HSE06 run on BaPdO3 (P63/mmc) (remark: doubtful) finished: hole effective mass (harmonic mean over directions) = 2.083 m_0
DD-RSH-CAM run on C14H14Br2N2OZn (P-1) finished: calculated E_gap = 4.39 eV
r²SCAN-L run on LiBiO3 (R3c) finished: average electron effective mass = 0.51 m_0
MS0 run on N (Immm), at 3 GPa (remark: doubtful) finished: hole effective mass (harmonic mean over directions) = 3.437 m_0
HSE06 run on HfTiIr2Co2Ga2 (P-4m2) finished: electronic DOS in a window of about ±0.2 eV centered on the Fermi energy = 0.213 states/eV per atom, spin polarisation near the Fermi level = 99.02 %, largest local spin magnetic moment μ_spin = 1.566 μB
MVS run on Sn5Pb3Si2 (Imm2), (010)-plane biaxial strain: -3% finished: electronic DOS in a window of about ±0.2 eV centered on the Fermi energy = 0.091 states/eV per atom
TASK run on Pb3ZnSe2Te2 (R-3m) finished: calculated E_gap = 0.72 eV
OFR2 run on BaIr (Cmcm) finished: electronic DOS in a window of about ±0.2 eV centered on the Fermi energy = 0.543 states/eV per atom, ΔE relative to R-3m = 14.51 meV per atom
PBEsol run on Cu4Ga (I4/m) finished: mean atomic volume = 12.0 A^3/atom
PBEsol run on Na4Cu2PSb (Amm2) finished: transverse acoustic velocity v_T in polycrystalline form = 2.192 km s⁻¹, elastic-constant Debye temperature T_D = 260.5 K
r2SCAN run on CaNiSi2 (Cmcm) finished: elastic-constant Debye temperature T_D = 505.7 K
r2SCAN run on B6As5Sb (Pm) (remark: doubtful) finished: average electron effective mass = 0.29 m_0
r2SCAN run on Sn4GeS4Se6 (P3m1) (remark: doubtful: it includes the strain energy of another functional's geometry) finished: E_form = -0.38 eV per atom
r2SCAN run on AuAlS2 (I-42d) finished: lowest zone-centre optic mode frequency (negative when imaginary) = -48.42 cm⁻¹
r2SCAN run on Hf2TiVO8 (Pmmn) finished: mean atomic volume = 11.3 A^3/atom
PBEsol run on Ti4PtNiAl6 (Imm2), (001)-plane biaxial strain: +1% finished: mean atomic volume = 15.0 A^3/atom